Q: What does harmonic transition-state theory on RPBE//rev-vdW-DF2 give for the reaction Mo(CH2CHCHCH2)* + O* → Mo(CH2CHCCH2)* + OH* on Mo(110)?
A: The common logarithm of the rate constant of the forward reaction in s⁻¹ per site, at 200 °C and unit coverages is -4.3, the common logarithm of the rate constant of the forward reaction in s⁻¹ per site, at 300 °C and unit coverages is -1.2 and the common logarithm of the rate constant of the forward reaction in s⁻¹ per site, at 400 °C and unit coverages is 1.1.